Simulation summary

Zn on Al's site in zinc-blende AlAs (F-43m) (charge -1, no free-carrier scattering, 1e20 defects/cm³) was studied in PBEsol (partly with r2SCAN force constants) + T-matrix and Boltzmann transport (remark: the same calculation in r2SCAN missed its lab check on dopants that give free carriers; the defect's scattering is probably a little low), where its mean phonon-defect scattering rate from the force-constant change alone (0.5 THz) equals 0.0017 ns⁻¹, its mean phonon-defect scattering rate from the force-constant change alone (1 THz) equals 0.029 ns⁻¹, its mean phonon-defect scattering rate from the force-constant change alone (1.5 THz) equals 0.24 ns⁻¹, its mean phonon-defect scattering rate from the force-constant change alone (2 THz) equals 3.0 ns⁻¹, its mean phonon-defect scattering rate from the force-constant change alone (3 THz) equals 18 ns⁻¹ and its mean phonon-defect scattering rate from the force-constant change alone (4 THz) equals 18 ns⁻¹.
A Si atom (bonded to 1 O at 1.70 Å and 2 Si at 2.44 to 2.46 Å; 1.3 Å from the defect's centre; 1.7 Å into the Si from the interface) at a Si vacancy (charge 0; 0.6 Å into the Si from the interface) in a stack of Si4O5N2-on-silicon system with (001) substrate orientation was studied in PBEsol ΔSCF on HSE06 geometries (remark: atoms' shifts narrowly missed their lab check; one small model of the interface; atoms move off their sites; the frozen core made Si's shifts 12% too large in test molecules), where its core-level Si 2p binding-energy shift (relative to the mean line inside the Si without the defect) equals 1.31 eV, its initial-state part of the Si 2p shift (relative to the mean line inside the Si without the defect) equals 1.33 eV and its final-state (screening) part of the Si 2p shift (relative to the mean line inside the Si without the defect) equals -0.02 eV.